YbNi2P2 in I4/mmm, (100) surface, 11.5 Å film
functional: r2SCAN
mean nearest-neighbour distance: 2.350 Å
z_max − z_min of the slab's atomic positions: 9.773 Å
minimum nearest-neighbour distance: 2.168 Å

(110) FeCoAl2 surface in No. 225, slab thickness = 6.0 Å
functional: PBEsol
surface formation energy: 2.53 J m⁻²

MgHg2SeTe2 in No. 8
functional: r2SCAN
hole eff. mass (directional harmonic avg.): 0.133 m0

(10-10) TiNiSi surface in No. 189, slab thickness = 20.9 Å
functional: SevenNet-0 (machine-learned potential)
surface formation energy: 2.33 J m⁻²

(001) RbKS surface in No. 62, slab thickness = 9.4 Å
functional: PBEsol
electron affinity χ: 1.12 eV

CoCu5 in No. 6
functional: HSE12
remark: doubtful: this method may have relaxed the cell to another structure than the given one
mean atomic volume: 12.2 Å3/atom

(010) Rb2CaSn2Se4 surface in No. 12, slab thickness = 8.3 Å
functional: PBEsol
computed Eg: 1.17 eV

CaMgAu2, slab cut parallel to the (10-10) plane, ≈9-Å-thick layer with the outermost Au substituted by Cu, indices in the ordered crystal's lattice basis
functional: HSE06
WF: 3.05 eV